DFT results

At the r2SCAN+rVV10 level, the band of the antisymmetric Hf-N stretch of N bonded to two C and Hf (mixed with the rock of CH3 bonded to C; 2 modes per cell) at the reacting site after the step Hf(NEtMe)4 → Hf(NEtMe)3* + NEtMe* on bare α-quartz SiO2(0001) surface, dangling bonds closed by siloxane bridges (1.4 nm² surface cell) (remark: such values missed their lab check in r2SCAN+rVV10; the product may have lower forms) shows a harmonic wavenumber of the band's lowest mode of 564 cm-1 and a harmonic wavenumber of the band's highest mode of 575 cm-1.

According to r2SCAN+rVV10, the band of the wag of NH2 bonded to two Rh (2 modes per cell) at the reacting site after the step N2H4 → NH2* + NH2* (N2H4 dissociates at its N-N bond) on clean Rh(111) surface (1.0 nm² surface cell) (remark: such values missed their lab check in r2SCAN+rVV10; the product may have lower forms) has a harmonic wavenumber of the band's lowest mode of 721 cm-1 and a harmonic wavenumber of the band's highest mode of 726 cm-1.

At the r2SCAN+rVV10 level, the band of the antisymmetric deformation of CH3 bonded to N (4 modes per cell) at the reacting site after the step SiMe3* → SiMe2* + Me* (earlier: SiMe3(NMe2) dissociates at its bond to NMe2) on clean Al(111) surface (1.1 nm² surface cell) (remark: such values missed their lab check in r2SCAN+rVV10; the product may have lower forms) shows a harmonic wavenumber of the band's lowest mode of 1453 cm-1 and a harmonic wavenumber of the band's highest mode of 1487 cm-1.

According to r2SCAN+rVV10, the band of the symmetric Hf-O stretch of OH bonded to two Hf (mixed with the bend of OH bonded to two Hf; Hf-O stretch of OH bonded to two Hf; 2 modes per cell) at the reacting site after the step O-H* + HfBr4 → O-HfBr3* + HBr on hydroxylated monoclinic HfO2(-111), with 2.3 terminal OH and 2.3 bridging OH per nm² (1.3 nm² cell) (remark: such values missed their lab check in r2SCAN+rVV10; the product may have lower forms; less sure, as it couples to atoms that were held) has a harmonic wavenumber of the band's lowest mode of 487 cm-1 and a harmonic wavenumber of the band's highest mode of 491 cm-1.

According to r2SCAN+rVV10, the band of the Si-O stretch of OH bonded to Si (mixed with the bend of OH bonded to Si; motion of the slab's own bonds; the higher in wavenumber of 2 such; 2 modes per cell) at the reacting site before the step O-H* + MoO2Cl2 → O-MoO2Cl* + HCl on Si0.5Ge0.5(100) with each dimer bearing OH at its Si end and H at its Ge end, on alternating sides from dimer to dimer along the row (1.2 nm² surface cell) (remark: one random arrangement of the alloy) has a harmonic wavenumber of the band's lowest mode of 883 cm-1 and a harmonic wavenumber of the band's highest mode of 888 cm-1.

According to r2SCAN+rVV10, the band of the rock of NH2 bonded to two Mo (mixed with the twist of NH2 bonded to two Mo; 2 modes per cell) at the reacting site after the step N2H4 → NH2* + NH2* (N2H4 dissociates at its N-N bond) on clean Mo(110) surface (1.1 nm² surface cell) (remark: such values missed their lab check in r2SCAN+rVV10; the product may have lower forms) has a harmonic wavenumber of the band's lowest mode of 607 cm-1 and a harmonic wavenumber of the band's highest mode of 629 cm-1.

According to r2SCAN+rVV10, the band of the bend of SiH bonded to three Si (4 modes per cell) at the reacting site after the step AsH3(g) → AsH2* + H* (at two bonded surface atoms (bare Ge and bare Ge)) on (110)-oriented silicon with hydrogen surface termination outside the reaction site (1.3 nm² surface cell) (remark: the product may have lower forms) has a harmonic wavenumber of the band's lowest mode of 610 cm-1 and a harmonic wavenumber of the band's highest mode of 660 cm-1.

According to r2SCAN+rVV10, the band of the N-C stretch of CH2 bonded to C and N (mixed with the C-C stretch of CH3 bonded to C; the 3rd highest in wavenumber of 4 such; 2 modes per cell) at the reacting site after the step Hf(NEtMe)4 → Hf(NEtMe)3* + NEtMe* on bare (0001)-oriented β-Si3N4 surface (1.5 nm² surface cell) (remark: such values missed their lab check in r2SCAN+rVV10; the product may have lower forms) has a harmonic wavenumber of the band's lowest mode of 878 cm-1 and a harmonic wavenumber of the band's highest mode of 883 cm-1.